Computed values

## RhAl (Pm-3m), slip by 1/2[1-11] on (110), under 2% tensile biaxial strain in the plane
r²SCAN results
remark: not checked against measurements
ideal shear strength (atoms relaxed only normal to the slip plane): 13.75 GPa
generalised stacking fault energy at complete slip, with relaxation restricted to the normal direction: 1439 mJ/m²

## IrAl (Pm-3m), slip by 1/2[1-11] on (110)
r²SCAN results
remark: not checked against measurements
ideal shear strength (atoms relaxed only normal to the slip plane): 11.40 GPa
generalised stacking fault energy at complete slip, with relaxation restricted to the normal direction: 1445 mJ/m²